Computed values

r2SCAN+rVV10 predicts that a neutral Co antisite on the Rh site (Co_Rh) in RhCo2Ni9 (space group P4/mmm) (48-atom simulation cell) has a DOS near EF (about ±0.4 eV) of 1.059 states/eV per atom, a spin polarization around the Fermi energy of -71.72 %, a cell spin magnetic moment of 48.12 μB and a highest spin moment of any atom of 2.070 μB.

LDA gives a neutral Cr-on-In antisite (6-fold site) in CrIn2Se4 (space group Imma) (28-atom cell) a DOS near EF (about ±0.4 eV) of 0.345 states/eV per atom, a spin polarization around the Fermi energy of 31.33 %, a cell spin magnetic moment of 17.31 μB and a highest spin moment of any atom of 3.676 μB.

MS-B86bl predicts that a Zn-for-Al substitution (Zn_Al) in Co2AlSi2 (space group P-3m1) (substituted fraction x = 1/9) has a DOS near EF (about ±0.4 eV) of 0.361 states/eV per atom.

r2SCAN+SOC predicts that a neutral La monovacancy (V_La) in SrLaTi2O6 (space group I-42m) (40-atom simulation cell) (remark: doubtful: the average over energy may be far from the value at the Fermi level itself, and can even change the other way) has a DOS near EF (about ±0.4 eV) of 0.179 states/eV per atom.

PBEsol predicts that a neutral In monovacancy (V_In) (next to 2 In and 10 Ti) in Ti5In3 (space group Cmmm) (32-atom simulation cell) has a DOS near EF (about ±0.4 eV) of 1.243 states/eV per atom.

HSE06 gives Ba2YSnO6 (space group Fm-3m) a DOS near EF (about ±0.4 eV) of 0.616 states/eV per atom.

GAM gives Fe13Ge3 (space group Pm-3m) a DOS near EF (about ±0.4 eV) of 0.731 states/eV per atom, a spin polarization around the Fermi energy of -46.72 % and a highest spin moment of any atom of 2.752 μB.

r2SCAN+rVV10 predicts that Mn substituting for Pt in Pt3Al (space group Pm-3m) (1 in 24) has a DOS near EF (about ±0.4 eV) of 0.505 states/eV per atom, a spin polarization around the Fermi energy of 10.36 %, a cell spin magnetic moment of 4.414 μB and a highest spin moment of any atom of 3.970 μB.

r2SCAN gives Fe5Pt4Ni7 (space group Pmmm) a DOS near EF (about ±0.4 eV) of 0.635 states/eV per atom, a spin polarization around the Fermi energy of -58.89 % and a highest spin moment of any atom of 3.372 μB.

AM05 gives a Ge-for-Al substitution (Ge_Al) in YScPt4Al2 (space group P-6m2) (substituted fraction x = 1/8) a DOS near EF (about ±0.4 eV) of 0.493 states/eV per atom.

rev-vdW-DF2 gives Pt9CuSn2 (space group P4/mmm) a DOS near EF (about ±0.4 eV) of 0.754 states/eV per atom.

optB86b-vdW gives a Si-for-Al substitution (Si_Al) (12-fold site) in CoAl4 (space group I4/mmm) (substituted fraction x = 1/36) a DOS near EF (about ±0.4 eV) of 0.451 states/eV per atom.

r2SCAN+D3(BJ)-ATM predicts that Sr7Pd2Ag2 (space group Imm2) has a DOS near EF (about ±0.4 eV) of 0.582 states/eV per atom.

r2SCAN+D3(BJ)-ATM predicts that a S-for-P substitution (S_P) in Y2Pd6P3 (space group P31m) (substituted fraction x = 1/9) has a DOS near EF (about ±0.4 eV) of 0.419 states/eV per atom.

HSE06 gives Hf3PdNi2Al3 (space group P-62m) a DOS near EF (about ±0.4 eV) of 0.297 states/eV per atom.

vdW-DF3-opt1 gives Ni2InBi (space group P-6m2) a DOS near EF (about ±0.4 eV) of 0.643 states/eV per atom.